Si grown at 1200 °C and doped with Ga to 10^19.55 cm⁻³
functional: r2SCAN
common logarithm of the number of holes per cubic centimeter: 19.55
supersaturation expressed as a chemical potential difference: -0.451 eV

Y2BiO2 in I4/mmm, #139
functional: r2SCAN+rVV10
formation energy: -2.99 eV atom⁻¹